Relaxed structures from a DFT study of interstitial B in Al2SbAs (P-4m2)

They can include metastable forms and reference structures, such as a clean host or a free molecule. Learned potentials proposed many of the starting structures, and made any amorphous part.

A periodic cell (Al24As12BSb12, charge +3), relaxed in r2SCAN+rVV10 with forces of up to 0.12 eV/Å left:
49
Lattice="-4.1789 -8.3578 -5.9181 4.1789 -8.3578 5.9181 -8.3578 4.1789 5.9181" pbc="T T T"
As -6.319 -6.167 -2.952
As -2.124 -6.335 -2.852
Al -2.137 -12.845 -1.812
Al -6.27 -8.297 -1.697
Al -6.31 -4.117 -1.558
Al -2.119 -4.128 -1.608
B -2.119 -7.623 -1.275
Al -2.14 -10.224 -0.666
Sb -4.029 -8.159 -0.185
Sb -0.188 -8.188 -0.23
Sb -0.107 -12.473 -0.069
Sb -4.164 -12.417 -0.085
Sb -8.306 -8.317 -0.035
Sb -8.406 -4.131 0.024
Sb -4.193 -4.08 -0.014
Al -0.022 -2.022 1.546
Al -0.08 -14.582 1.639
Al -4.146 -10.33 1.606
Al -0.108 -10.349 1.587
Al -8.32 -6.249 1.561
Al -0.073 -6.155 1.58
Al -4.149 -6.108 1.637
Al -8.372 -2.084 1.649
Al -4.209 -1.976 1.567
As -6.281 -10.351 2.893
As -10.449 -6.538 2.858
As -6.261 -6.221 2.926
As -6.269 -1.994 2.941
As -2.099 -2.014 2.889
As -2.123 -10.357 3.004
As -2.096 -6.206 2.986
Al -6.275 -4.101 4.212
Al -6.262 -12.452 4.282
Al 2.049 -8.432 4.321
Al -6.293 -8.277 4.287
Al -2.141 -4.065 4.266
Al -6.221 0.098 4.278
Al -2.158 -8.276 4.381
Sb -8.34 0.074 5.844
Sb -8.358 -12.439 5.883
Sb -0.029 -8.241 5.907
Sb -4.226 -4.173 5.862
Sb -4.272 -8.361 5.958
Al -4.167 -2.079 7.409
Al -4.193 -6.233 7.473
Al -0.021 -6.162 7.509
As -6.29 -2.319 8.708
As -6.319 -6.267 8.792
As -2.115 -6.169 8.843

A periodic cell (Al24As12BSb12, charge +1), relaxed in r2SCAN+rVV10 with forces of up to 0.25 eV/Å left:
49
Lattice="-4.1789 -8.3578 -5.9181 4.1789 -8.3578 5.9181 -8.3578 4.1789 5.9181" pbc="T T T"
Al -5.243 -6.231 -3.721
As -7.117 -6.287 -2.427
Al -2.053 -8.333 -1.703
Al -2.084 -4.169 -1.684
Al -1.964 -12.623 -1.531
Al -6.349 -8.526 -1.488
Al -6.351 -4.043 -1.497
Sb -4.144 -8.336 -0.084
Sb -4.157 -4.197 -0.068
Sb -4.133 -12.557 -0.028
Sb -8.41 -4.128 0.084
B 0.707 -14.593 1.273
Al -4.166 -10.44 1.517
Al -4.149 -6.27 1.543
Al 0.024 -10.473 1.586
Al -8.312 -6.278 1.598
Al 0.035 -6.27 1.555
Al -4.13 -2.112 1.558
Al -8.222 -2.025 1.595
Al 0.098 -2.048 1.605
As -10.367 -2.054 2.788
As -6.226 -10.45 2.908
As -2.095 -10.444 2.904
As -6.211 -6.259 2.92
As -2.055 -6.274 2.899
As -2.036 -2.112 2.909
As 2.072 -10.376 2.997
As -10.365 -6.332 3.008
As -6.168 -2.093 2.96
Al -6.163 -8.355 4.237
Al -6.222 -12.528 4.263
Al -2.038 -8.345 4.265
Al -6.22 -4.185 4.298
Al -2.042 -4.202 4.272
Al -6.268 -0.011 4.317
Al 2.172 -8.29 4.41
Sb 0.023 -8.371 5.91
Sb -4.112 -8.342 5.877
Sb -8.34 -4.196 5.865
Sb -4.131 -4.184 5.885
Sb -8.37 0.031 5.889
Sb -8.178 -12.358 6.016
Sb -8.132 -8.496 5.979
Sb -4.241 -0.063 6.006
Al -0.296 -6.278 7.446
Al -4.283 -6.26 7.472
Al -4.177 -2.154 7.543
As -2.271 -6.279 8.884
As -6.248 -2.114 8.891

A periodic cell (Al24As12BSb12, atomic moments summing to 0.5 μB), relaxed in r2SCAN+rVV10 with forces of up to 0.15 eV/Å left:
49
Lattice="-4.1789 -8.3578 -5.9181 4.1789 -8.3578 5.9181 -8.3578 4.1789 5.9181" pbc="T T T"
As -2.214 -10.303 -3.117
As -6.365 -6.243 -2.979
As -2.32 -5.993 -2.934
Al -1.92 -8.152 -1.82
Al -2.057 -12.435 -1.698
Al -6.264 -8.324 -1.588
Al -6.29 -4.181 -1.592
Al -2.215 -3.976 -1.57
Sb -4.155 -12.498 -0.081
Sb -4.064 -8.353 -0.126
Sb -8.513 -4.267 -0.085
Sb -0.092 -4.134 -0.024
Sb -4.258 -4.147 0.068
Al -0.13 -14.527 1.539
Al -4.176 -10.414 1.52
Al -4.061 -6.323 1.542
Al -0.177 -2.018 1.511
Al -0.064 -10.396 1.582
Al 0.002 -6.232 1.572
Al -4.293 -2.052 1.632
Al -8.016 -6.36 1.702
Al -8.564 -2.461 1.899
B -9.122 -4.649 2.226
As -6.253 -10.469 2.908
As 2.029 -10.328 2.927
As -2.141 -10.447 2.97
As -2.047 -6.292 2.973
As -6.34 -2.139 3.026
As -2.188 -2.058 2.966
As -6.008 -6.38 3.063
Al -6.39 -12.593 4.204
Al 2.028 -8.253 4.279
Al -6.248 -4.238 4.346
Al -2.102 -4.174 4.289
Al -6.336 0.004 4.331
Al -6.173 -8.471 4.39
Al -2.168 -8.373 4.37
Sb -8.365 -8.27 5.846
Sb -0.036 -8.355 5.906
Sb 4.112 -8.273 5.871
Sb -4.152 -4.236 5.93
Sb -8.363 -4.139 5.904
Sb -4.203 0.015 5.921
Sb -4.182 -8.62 6.072
Al -4.251 -6.377 7.459
Al -0.064 -6.24 7.453
Al -4.17 -2.112 7.481
As -2.162 -6.321 8.812
As -6.265 -2.006 8.822

A periodic cell (Al24As12BSb12, charge +2, atomic moments summing to 0.4 μB), relaxed in r2SCAN+rVV10 with forces of up to 0.11 eV/Å left:
49
Lattice="-4.1789 -8.3578 -5.9181 4.1789 -8.3578 5.9181 -8.3578 4.1789 5.9181" pbc="T T T"
As -6.319 -6.168 -2.977
As -2.119 -6.3 -2.853
Al -2.125 -12.807 -1.758
Al -6.27 -8.284 -1.699
Al -6.31 -4.108 -1.585
Al -2.107 -4.11 -1.606
B -2.117 -7.648 -1.325
Al -2.137 -10.189 -0.598
Sb -0.183 -8.178 -0.226
Sb -4.042 -8.141 -0.2
Sb -4.2 -12.439 -0.077
Sb -0.059 -12.503 -0.046
Sb -8.309 -8.318 -0.032
Sb -8.401 -4.131 0.015
Sb -4.197 -4.08 -0.021
Al -4.149 -10.317 1.548
Al -0.106 -10.347 1.536
Al -0.053 -14.591 1.63
Al -8.339 -6.247 1.571
Al -0.066 -6.179 1.589
Al -4.162 -6.122 1.619
Al -8.373 -2.073 1.637
Al -4.202 -1.978 1.556
Al -0.016 -2.037 1.578
As -6.277 -10.365 2.886
As -10.448 -6.483 2.906
As -6.269 -6.23 2.927
As -6.264 -1.994 2.931
As -2.109 -2.023 2.906
As -2.124 -10.358 2.968
As -2.108 -6.219 2.975
Al -6.291 -4.099 4.21
Al -6.271 -12.453 4.282
Al 2.069 -8.424 4.316
Al -6.292 -8.304 4.288
Al -2.152 -4.088 4.272
Al -6.234 0.087 4.292
Al -2.147 -8.295 4.363
Sb -8.352 -12.47 5.905
Sb -4.257 -8.349 5.946
Sb -0.02 -8.249 5.895
Sb -4.242 -4.167 5.863
Sb -8.341 0.065 5.878
Al -4.172 -2.077 7.427
Al -4.201 -6.231 7.483
Al -0.035 -6.166 7.494
As -6.285 -2.285 8.739
As -6.323 -6.255 8.793
As -2.116 -6.184 8.85

A periodic cell (Al24As12BSb12, charge +2, atomic moments summing to 0.4 μB), relaxed in r2SCAN+rVV10 with forces of up to 0.13 eV/Å left:
49
Lattice="-4.1789 -8.3578 -5.9181 4.1789 -8.3578 5.9181 -8.3578 4.1789 5.9181" pbc="T T T"
Sb -4.164 -8.332 -5.882
As -6.229 -6.28 -2.894
Al -1.963 -8.28 -1.559
Al -6.173 -4.179 -1.597
Al -2.077 -4.118 -1.591
Al -1.994 -12.55 -1.546
Al -6.236 -8.375 -1.549
Sb -4.128 -4.154 0.045
Sb -8.293 -4.135 -0.01
Sb -4.135 -12.491 0.096
Sb -8.318 -8.335 0.051
Sb -4.11 -8.336 0.072
Sb 0.12 -12.341 0.247
Al -2.006 -10.413 0.225
Sb 0.146 -8.504 0.233
Al -8.281 -6.224 1.605
Al -8.296 -2.072 1.61
Al 0.031 -2.071 1.645
Al 0.02 -14.614 1.674
B 0.166 -10.419 1.652
Al -4.102 -6.213 1.665
Al 0.035 -6.233 1.663
Al -4.169 -2.081 1.659
Al -4.25 -10.402 1.787
As -1.752 -10.421 2.877
As 1.961 -10.431 2.868
As 2.135 -6.269 3.028
As -10.379 -6.237 3.03
As -6.214 -6.241 2.985
As -2.024 -6.213 3.02
As -6.256 -2.089 3.033
As -2.055 -2.072 2.998
As -10.379 -2.041 2.99
As -6.33 -10.402 3.118
Al 2.089 -8.388 4.34
Al -1.982 -8.315 4.316
Al -6.249 -12.549 4.389
Al -6.226 -8.264 4.396
Al -6.199 -4.189 4.365
Al -2.051 -4.12 4.367
Al -6.226 0.019 4.36
Sb -4.094 -8.362 5.912
Sb -8.324 0.019 5.939
Sb 0.039 -8.342 5.986
Sb -4.122 -4.153 5.974
Al -4.18 -6.267 7.516
Al 0.027 -6.27 7.598
Al -4.159 -2.061 7.55
As -2.093 -6.252 8.918

A periodic cell (Al24As12BSb12, charge +2, atomic moments summing to 0.5 μB), relaxed in r2SCAN+rVV10 with forces of up to 0.18 eV/Å left:
49
Lattice="-4.1789 -8.3578 -5.9181 4.1789 -8.3578 5.9181 -8.3578 4.1789 5.9181" pbc="T T T"
As -6.27 -6.218 -2.976
As -2.107 -6.189 -2.977
Al -2.011 -8.31 -1.722
Al -2.108 -12.47 -1.598
Al -6.199 -8.306 -1.63
Al -6.232 -4.128 -1.636
Al -2.095 -4.137 -1.573
Sb -4.056 -8.397 -0.083
Sb -8.311 -4.152 -0.01
Sb -4.187 -4.152 0.022
Al -4.137 -10.454 1.548
Al -8.381 -6.313 1.475
Al -4.034 -6.309 1.483
Al -0.012 -14.547 1.583
Al 0.087 -10.352 1.561
Al -8.362 -2.099 1.647
Al 0.026 -2.01 1.578
Al 0.037 -6.1 1.695
Al -4.163 -2.099 1.661
As -6.204 -6.843 2.635
As -6.238 -10.63 2.894
As -2.04 -10.388 2.898
As -10.396 -6.248 2.909
As -2.046 -2.034 2.939
As 2.094 -10.389 2.99
As -2.072 -6.245 2.981
As 2.107 -6.236 3.017
As -6.27 -2.09 3.086
Al -6.255 -12.62 4.329
Al -6.245 -8.661 4.32
Al -2.065 -8.346 4.319
Al -2.117 -4.108 4.263
Al -6.293 0.079 4.284
Al 2.088 -8.328 4.384
Al -6.343 -5.404 4.455
B -6.271 -3.331 4.701
Sb -4.338 -4.027 5.786
Sb -8.223 -3.949 5.815
Sb -4.164 -0.034 5.816
Sb -8.331 -12.461 5.921
Sb -4.156 -8.375 5.924
Sb -8.347 -8.277 5.884
Sb -0.043 -4.18 5.888
Sb -8.346 0.073 5.917
Sb -0.019 -8.377 5.963
Al 0.001 -6.254 7.492
Al -4.263 -6.23 7.469
Al -4.193 -2.007 7.572
As -2.127 -6.244 8.793

A periodic cell (Al24As12BSb12, atomic moments summing to 0.5 μB), relaxed in r2SCAN+rVV10 with forces of up to 0.29 eV/Å left:
49
Lattice="-4.1789 -8.3578 -5.9181 4.1789 -8.3578 5.9181 -8.3578 4.1789 5.9181" pbc="T T T"
As -2.096 -10.477 -2.905
As -6.192 -6.463 -2.941
Al -6.374 -4.421 -1.643
Al -2.049 -4.215 -1.572
Al -2.099 -12.53 -1.525
Al -6.217 -8.466 -1.525
Al -2.077 -8.409 -1.526
Sb -4.227 -4.205 -0.088
Sb -8.338 -8.386 0.038
Sb -12.501 -4.203 0.043
Sb -0.004 -12.539 0.093
Sb -4.146 -8.487 0.118
Sb -8.374 -4.234 0.07
Al 0.389 -10.385 1.522
Al -4.221 -6.28 1.548
Al -4.176 -2.13 1.545
Al 0.074 -14.668 1.644
Al -0.01 -6.252 1.62
Al -8.308 -2.124 1.61
Al 0.011 -2.112 1.623
Al -4.381 -10.617 1.731
Al -8.376 -6.31 1.653
As -1.574 -9.837 2.852
As -2.134 -6.114 2.91
As -6.215 -2.083 2.946
As -2.094 -2.099 2.942
B -2.858 -11.249 3.046
As -6.454 -10.47 3.029
As -6.268 -6.289 2.981
As 2.035 -6.264 3.022
As -10.385 -2.137 3.008
Al -6.206 -4.168 4.283
Al -2.098 -4.118 4.318
Al -6.218 -0.007 4.329
Al -6.256 -12.562 4.355
Al -6.305 -8.371 4.355
Al 2.138 -8.356 4.354
Al -2.052 -8.032 4.397
Sb -4.168 -8.391 5.91
Sb 0.043 -8.363 5.932
Sb -4.163 -4.193 5.94
Sb -0.031 -4.241 5.932
Sb -8.268 -4.127 5.885
Sb -8.311 -0.006 5.93
Al -4.038 -6.296 7.512
Al 0.098 -6.313 7.546
Al -4.292 -2.11 7.539
As -6.049 -6.28 8.941
As -1.981 -6.284 8.895

A periodic cell (Al24As12BSb12, charge -1), relaxed in r2SCAN+rVV10 with forces of up to 0.12 eV/Å left:
49
Lattice="-4.1789 -8.3578 -5.9181 4.1789 -8.3578 5.9181 -8.3578 4.1789 5.9181" pbc="T T T"
As -2.506 -5.419 -3.527
As -6.534 -6.282 -2.887
Al -2.17 -12.532 -1.686
Al -1.962 -8.479 -1.725
Al -6.245 -8.394 -1.595
Al -6.319 -4.169 -1.583
Al -2.164 -4.01 -1.614
Sb -0.134 -12.481 -0.099
Sb -4.088 -8.338 -0.089
Sb -0.045 -16.638 0.032
Sb -8.302 -8.4 0.038
Sb -4.203 -4.165 0.013
Sb -8.344 -4.185 0.063
Al 0.038 -2.099 1.501
Al -0.438 -14.515 1.564
Al -0.026 -10.459 1.61
Al -4.191 -10.409 1.557
Al -8.29 -6.305 1.612
Al -4.154 -6.289 1.573
Al -0.034 -6.304 1.553
Al -4.035 -2.078 1.588
Al -8.082 -2.209 1.825
As -10.438 -6.36 2.86
As 2.056 -6.249 2.914
As -1.978 -2.112 2.942
As -6.252 -10.443 2.983
As -2.124 -10.442 2.963
As 2.026 -10.298 2.997
As -6.208 -6.306 3.001
As -2.087 -6.293 2.968
B -9.718 -2.699 3.015
As -5.977 -2.119 3.051
Al 2.057 -8.248 4.332
Al -2.079 -4.194 4.314
Al -6.272 -12.494 4.398
Al -6.262 -8.392 4.41
Al -2.145 -8.372 4.372
Al -6.202 -4.213 4.373
Al -6.215 -0.026 4.363
Sb -8.391 -0.046 5.846
Sb -0.026 -8.33 5.937
Sb -8.332 -4.232 5.925
Sb -0.017 -4.182 5.929
Sb -4.127 -4.234 5.971
Sb -4.183 -8.469 6.062
Al -0.188 -6.258 7.544
Al -4.17 -2.125 7.542
Al -4.246 -6.312 7.575
As -2.194 -6.26 8.975

A periodic cell (Al24As12BSb12, charge -1), relaxed in r2SCAN+rVV10 with forces of up to 0.17 eV/Å left:
49
Lattice="-4.1789 -8.3578 -5.9181 4.1789 -8.3578 5.9181 -8.3578 4.1789 5.9181" pbc="T T T"
As -6.27 -6.331 -2.954
As -2.125 -10.381 -2.937
As -2.076 -6.325 -2.927
Al -2.209 -4.189 -1.688
Al -2.061 -12.413 -1.555
Al -6.272 -8.41 -1.599
Al -2.024 -8.384 -1.478
Al -6.397 -4.325 -1.503
Sb -4.192 -8.387 0.03
Sb -8.367 -8.337 0.002
Sb -4.231 -4.193 -0.002
Sb -8.457 -4.198 0.094
Al -0.003 -6.073 1.522
Al -0.043 -1.999 1.528
Al 0.003 -14.673 1.576
Al -4.422 -10.489 1.601
Al -4.174 -6.288 1.606
Al -4.176 -2.103 1.6
Al -8.363 -2.001 1.558
Al -8.382 -6.279 1.657
Al -0.463 -10.685 1.765
B 0.588 -9.03 2.393
As -2.041 -6.319 2.905
As 2.041 -6.021 2.93
As -6.402 -10.412 3.042
As -6.259 -6.264 2.987
As -2.086 -2.151 2.969
As -6.271 -2.088 2.965
As -2.483 -10.644 3.076
Al -1.186 -8.591 3.658
Al 1.841 -8.221 4.037
Al -2.068 -4.259 4.319
Al -6.211 -4.167 4.33
Al -6.27 0.024 4.298
Al -6.338 -12.541 4.361
Al -6.123 -8.316 4.426
Sb -3.881 -8.367 5.789
Sb 4 -8.311 5.784
Sb -8.426 0.129 5.792
Sb -8.298 -8.339 5.944
Sb -0.002 -4.194 5.925
Sb 0.04 -8.363 5.972
Sb -4.147 -4.165 5.954
Sb -8.198 -4.131 6.071
Al -4.144 -6.348 7.433
Al -0.009 -6.272 7.527
Al -4.244 -2.041 7.534
As -6.238 -6.286 8.799
As -2.081 -6.246 8.876

A periodic cell (Al24As12BSb12, charge -1), relaxed in r2SCAN+rVV10 with forces of up to 0.12 eV/Å left:
49
Lattice="-4.1789 -8.3578 -5.9181 4.1789 -8.3578 5.9181 -8.3578 4.1789 5.9181" pbc="T T T"
Sb -4.137 -8.388 -5.836
As -2.087 -10.496 -2.876
As -6.2 -6.447 -2.929
Al -6.374 -4.342 -1.699
Al -2.088 -12.54 -1.471
Al -6.212 -8.45 -1.525
Al -2.051 -8.431 -1.48
Al -2.027 -4.235 -1.545
Sb -4.232 -4.2 -0.102
Sb 0.018 -12.514 0.146
Sb -4.156 -8.499 0.132
Sb -8.361 -4.249 0.061
Al -4.216 -6.28 1.541
Al -4.162 -2.124 1.528
Al 0.434 -10.367 1.634
Al -0.035 -6.303 1.636
Al -8.318 -2.131 1.597
Al 0.02 -2.129 1.649
Al 0.079 -14.662 1.672
Al -8.386 -6.316 1.651
Al -4.452 -10.586 1.825
As -1.69 -9.666 2.461
As -2.149 -6.119 2.934
As -6.209 -2.073 2.921
As -2.096 -2.096 2.949
B -2.851 -11.15 3.023
As -6.273 -6.292 2.968
As -10.37 -2.155 3.032
As -6.553 -10.468 3.059
As 2.007 -6.279 3.054
Al -2.045 -8.161 4.292
Al -6.186 -4.16 4.252
Al -2.079 -4.117 4.327
Al -6.226 -0.009 4.327
Al -6.265 -12.562 4.367
Al -6.324 -8.368 4.372
Al 2.155 -8.382 4.375
Sb -4.145 -8.41 5.875
Sb 0.02 -8.37 5.9
Sb -8.203 -4.164 5.876
Sb -4.158 -4.193 5.934
Sb -0.032 -4.196 5.977
Sb -8.3 -0.034 5.965
Sb -4.167 -0.037 5.953
Al -4.005 -6.314 7.487
Al 0.106 -6.317 7.526
Al -4.349 -2.117 7.543
As -1.967 -6.284 8.891
As -5.962 -6.311 8.972

A periodic cell (Al24As12BSb12, atomic moments summing to 0.5 μB), relaxed in r2SCAN+rVV10 with forces of up to 0.24 eV/Å left:
49
Lattice="-4.1789 -8.3578 -5.9181 4.1789 -8.3578 5.9181 -8.3578 4.1789 5.9181" pbc="T T T"
As -2.657 -5.604 -3.061
As -6.472 -6.274 -2.928
Al -1.959 -8.547 -1.692
Al -2.137 -12.566 -1.646
Al -6.237 -8.381 -1.611
Al -6.303 -4.165 -1.624
Al -2.153 -3.825 -1.492
Sb -0.06 -12.457 -0.066
Sb -4.082 -8.332 -0.096
Sb -0.01 -16.681 0.009
Sb -8.307 -8.396 0.006
Sb -8.342 -4.223 0.007
Sb -4.245 -4.142 0.042
Al -0.397 -14.545 1.467
Al -4.191 -10.401 1.543
Al 0.042 -2.1 1.549
Al -0.046 -10.426 1.62
Al -8.286 -6.315 1.598
Al -4.143 -6.288 1.57
Al -0.038 -6.289 1.589
Al -4.083 -2.053 1.616
Al -8.137 -2.231 1.72
As 2.044 -10.263 2.946
As -10.414 -6.396 2.877
As -2.003 -2.103 2.945
As -6.255 -10.436 2.954
As -2.138 -10.426 2.961
As -6.207 -6.301 2.979
As -2.096 -6.293 2.981
B -9.702 -2.822 2.974
As -6.076 -2.098 3.037
Al -6.264 -12.496 4.341
Al 2.061 -8.244 4.333
Al -6.212 -4.209 4.344
Al -2.074 -4.186 4.306
Al -6.243 -8.387 4.361
Al -2.156 -8.371 4.372
Al -6.237 0 4.351
Sb -0.03 -8.334 5.929
Sb -8.314 -4.198 5.93
Sb -4.131 -4.223 5.941
Sb -0.007 -4.177 5.925
Sb -8.37 -0.026 5.888
Sb -4.207 -8.459 6.047
Al -4.217 -6.297 7.542
Al -0.159 -6.255 7.527
Al -4.169 -2.12 7.517
As -6.283 -2.069 8.831
As -2.177 -6.258 8.945

A periodic cell (Al24As12BSb12, charge +3), relaxed in r2SCAN+rVV10:
49
Lattice="-4.1789 -8.3578 -5.9181 4.1789 -8.3578 5.9181 -8.3578 4.1789 5.9181" pbc="T T T"
As -6.306 -6.238 -2.977
Al -6.303 -8.349 -1.751
Al -2.154 -4.184 -1.75
Al -2.113 -12.773 -1.613
Al -6.22 -4.184 -1.577
Al -2.224 -7.835 -1.27
Sb -0.049 -8.394 -0.003
Sb -4.108 -4.206 0.024
Sb 0.007 -0.016 0.011
Sb -8.262 -8.402 0.13
Sb -4.37 -8.4 0.059
Sb -8.278 -4.185 0.056
Sb -0.104 -4.218 0.069
Al -0.095 -14.611 1.533
Al -4.167 -10.515 1.636
Al -0.064 -10.491 1.6
Al -4.169 -6.272 1.639
Al -8.31 -2.091 1.625
Al -4.23 -2.097 1.599
Al -0.195 -2.04 1.624
Al 0.003 -6.376 1.698
Al -8.15 -6.223 1.665
As -10.457 -6.915 2.411
As -10.494 -2.069 2.847
As -6.222 -10.473 3.037
As -2.096 -10.464 2.989
As 2.093 -6.477 2.998
As -2.094 -6.302 2.993
As -2.197 -2.133 3.007
As -6.176 -6.263 3.09
As -6.271 -2.091 3.053
Al -2.088 -8.388 4.347
Al -6.252 0.047 4.28
Al -6.216 -12.548 4.407
Al 2.073 -8.502 4.38
Al -6.23 -8.388 4.388
Al -6.263 -4.169 4.399
Al -2.122 -4.225 4.353
Sb -0.014 -8.381 5.947
Sb -8.389 -8.347 5.867
Sb -0.01 -4.183 5.891
Sb -4.148 -8.374 5.968
Sb -4.176 -4.196 5.972
B -6.278 0.367 6.603
Al -4.167 -6.291 7.537
Al -0.022 -6.268 7.49
Al -4.145 -2.219 7.657
As -6.285 -6.29 8.826
As -2.078 -6.238 8.918

A periodic cell (Al24As12BSb12, charge +3), relaxed in r2SCAN+rVV10 with forces of up to 0.13 eV/Å left:
49
Lattice="-4.1789 -8.3578 -5.9181 4.1789 -8.3578 5.9181 -8.3578 4.1789 5.9181" pbc="T T T"
As -6.425 -6.279 -2.904
Al -2.134 -12.583 -1.682
Al -2.089 -8.535 -1.565
Al -6.323 -8.409 -1.627
Al -6.32 -4.178 -1.595
Al -2.141 -4.007 -1.558
Sb -4.208 -8.318 -0.077
Sb -4.14 -12.544 -0.008
Sb -8.418 -4.202 -0.025
Sb -4.236 -4.166 -0.015
Sb -0.043 -4.224 -0.008
Sb -0.061 -0.038 0.005
Al -4.2 -10.421 1.516
Al -8.355 -6.299 1.538
Al -4.175 -6.258 1.547
Al -0.252 -14.751 1.629
Al -0.036 -10.407 1.643
Al -0.047 -6.303 1.596
Al -8.248 -2.211 1.626
Al -4.195 -2.104 1.599
Al -0.046 -2.145 1.587
As -10.519 -1.891 2.819
As -6.279 -10.453 2.906
As -2.162 -10.476 2.934
As -10.435 -6.321 2.9
As -6.272 -6.212 2.889
As -2.108 -2.127 2.947
As 2.016 -10.326 3.003
As -2.137 -6.304 2.964
As -6.239 -2.077 3.02
Al -6.272 -8.322 4.112
Al -2.065 -8.406 4.247
Al -6.334 -12.497 4.318
Al -6.235 -4.187 4.323
Al -2.062 -4.204 4.3
Al 1.991 -8.282 4.38
Al -6.295 0.019 4.354
Sb -8.344 -4.193 5.883
Sb -4.143 -4.221 5.904
Sb -4.194 -0.037 5.911
Sb -8.233 -8.415 5.996
Sb -4.326 -8.361 6.008
Sb -0.11 -8.344 5.973
B -6.248 -9.186 6.974
Al -0.116 -6.244 7.529
Al -4.201 -2.122 7.477
Al -4.247 -6.192 7.617
As -6.279 -2.11 8.845
As -2.159 -6.25 8.929

A periodic cell (Al24As12BSb12, charge +2, atomic moments summing to 0.4 μB), relaxed in r2SCAN+rVV10 with forces of up to 0.16 eV/Å left:
49
Lattice="-4.1789 -8.3578 -5.9181 4.1789 -8.3578 5.9181 -8.3578 4.1789 5.9181" pbc="T T T"
As -2.166 -10.426 -3.016
As -6.285 -6.213 -2.872
Al -2.101 -4.454 -1.658
Al -2.133 -12.473 -1.602
Al -2.119 -8.43 -1.573
Al -6.328 -4.082 -1.58
Al -6.318 -8.305 -1.505
Sb -4.199 -12.448 0.02
Sb -4.194 -8.256 0.022
Sb 0.003 -8.31 0.004
Sb -8.437 -4.16 -0.011
Sb -0.038 -4.167 0.01
Sb -4.186 -4.072 -0.034
Al -0.031 -10.43 1.564
Al -4.203 -10.345 1.599
Al -8.398 -6.233 1.596
Al -4.222 -6.165 1.607
Al -8.36 -2.071 1.554
Al -4.122 -1.958 1.575
Al -0.125 -2.017 1.563
Al -0.069 -14.527 1.664
Al -0.044 -6.256 1.656
As -2.097 -10.396 2.935
As -10.463 -2.273 2.885
As -6.264 -2.009 2.906
As -6.272 -10.367 2.965
As -6.307 -6.194 2.96
As -2.141 -6.17 2.964
As -2.118 -2.005 3.013
As 2.051 -6.289 3.098
Al -2.094 -8.288 4.232
Al -6.318 -12.46 4.265
Al -6.246 -8.28 4.319
Al -6.271 -4.103 4.303
Al -6.29 0.036 4.33
Al -2.133 -4.118 4.367
B 2.041 -7.65 4.619
Al 1.969 -9.877 5.045
Sb 3.978 -8.169 5.767
Sb 0.094 -8.083 5.795
Sb -8.369 -8.336 5.881
Sb -4.131 -8.334 5.899
Sb -4.225 -4.129 5.959
Sb -4.251 0.002 5.984
Al -4.133 -6.253 7.485
Al 0.011 -6.088 7.635
Al -4.207 -2.08 7.595
As -6.262 -6.62 8.751
As -2.108 -6.23 8.904

A periodic cell (Al24As12BSb12, charge +2, atomic moments summing to 0.4 μB), relaxed in r2SCAN+rVV10 with forces of up to 0.13 eV/Å left:
49
Lattice="-4.1789 -8.3578 -5.9181 4.1789 -8.3578 5.9181 -8.3578 4.1789 5.9181" pbc="T T T"
As -6.351 -6.251 -3.004
As -2.099 -10.385 -2.933
As -2.137 -6.211 -2.935
Al -2.151 -12.47 -1.625
Al -6.332 -8.289 -1.589
Al -2.07 -8.298 -1.584
Al -6.306 -4.267 -1.55
Al -2.1 -4.121 -1.594
Sb -0.085 -12.533 0.009
Sb -4.204 -8.365 -0.041
Sb -8.386 -8.285 0.046
Sb -8.38 -4.102 0.048
Sb -4.183 -4.146 0.028
Sb -0.054 -4.146 0.062
Sb -0.074 -0.012 0.085
Al -0.042 -14.606 1.613
Al -0.009 -10.449 1.58
Al -4.229 -6.286 1.553
Al 0.069 -6.29 1.551
Al -8.385 -6.188 1.624
Al -8.409 -2.007 1.628
Al -4.246 -10.357 1.692
Al -4.232 -2.092 1.682
Al -0.035 -2.095 1.697
As -2.078 -6.748 2.762
As -2.108 -10.642 2.921
As -6.272 -6.241 2.953
As 2.062 -6.24 3.008
As -6.329 -2.009 2.99
As -6.289 -10.407 3.066
As -2.138 -2.092 3.115
Al -6.258 -4.132 4.248
Al -2.108 -8.66 4.319
Al 2.068 -8.337 4.347
Al -6.32 -12.502 4.429
Al -6.33 -8.281 4.363
Al -6.316 0.046 4.391
B -2.141 -3.414 4.66
Al -2.2 -5.552 4.794
Sb -0.2 -4.004 5.806
Sb -4.096 -3.933 5.84
Sb -4.198 -8.273 5.915
Sb -8.301 -4.196 5.897
Sb -0.03 -8.367 5.95
Al -4.132 -6.166 7.515
Al -0.132 -6.223 7.502
Al -4.175 -1.924 7.656
As -6.268 -6.206 8.846
As -2.127 -6.204 8.948

A periodic cell (Al24As12BSb12, charge +1), relaxed in r2SCAN+rVV10 with forces of up to 0.21 eV/Å left:
49
Lattice="-4.1789 -8.3578 -5.9181 4.1789 -8.3578 5.9181 -8.3578 4.1789 5.9181" pbc="T T T"
Sb -4.11 -8.469 -5.807
As -6.357 -6.273 -3.024
As -2.14 -6.267 -3.018
As -2.173 -10.502 -2.937
Al -6.392 -8.357 -1.667
Al -2.224 -8.35 -1.668
Al -6.351 -4.188 -1.667
Al -2.203 -4.178 -1.682
Al -2.023 -12.451 -1.44
Sb -4.313 -8.352 -0.065
Sb -4.282 -4.176 -0.076
Sb -0.217 -8.197 0.041
Sb -0.223 -4.356 0.05
Sb -8.395 -4.203 -0.017
Sb 0.07 -12.453 0.101
B -0.777 -6.281 1.236
Al -4.133 -10.466 1.481
Al -4.447 -6.251 1.523
Al -8.418 -2.081 1.52
Al -4.285 -2.078 1.493
Al -0.063 -14.635 1.582
Al 0.005 -10.325 1.631
Al -8.47 -6.276 1.592
Al -0.086 -2.229 1.651
Al 0.97 -6.261 2.212
As -2.274 -6.277 2.695
As -6.115 -10.474 2.945
As -2.108 -10.465 2.893
As -6.348 -2.085 2.908
As -2.223 -2.084 2.897
As -6.441 -6.232 3.007
Al -2.154 -8.332 4.157
Al -2.183 -4.219 4.156
Al -6.284 -12.572 4.304
Al -6.288 -8.359 4.295
Al -6.407 -4.098 4.35
Al -6.406 -0.086 4.359
Al 2.175 -8.483 4.469
Sb -0.08 -8.331 5.801
Sb -4.222 -4.213 5.849
Sb -0.1 -4.237 5.82
Sb -4.177 -8.337 5.851
Sb -4.269 -0.001 5.904
Al -3.898 -2.116 7.4
Al -4.191 -6.278 7.478
Al -0.098 -6.298 7.477
As -2.16 -6.326 8.906
As -6.256 -6.232 8.863
As -5.454 -2.115 9.347
